Simulation summary

[r²SCAN+rVV10 and HSE06] Mn3Rb2Se4 (space group #72): frequency of the strongest IR mode = 212 cm^-1, IIR of the strongest band = 327 km/mol, total integrated IR intensity = 952 km/mol, highest polar longitudinal optical phonon frequency = 262 cm^-1
[r²SCAN+U and HSE06] olivine-type cobalt(III) phosphate: frequency of the strongest IR mode = 977 cm^-1, IIR of the strongest band = 1967 km/mol, total integrated IR intensity = 8016 km/mol, highest polar longitudinal optical phonon frequency = 1225 cm^-1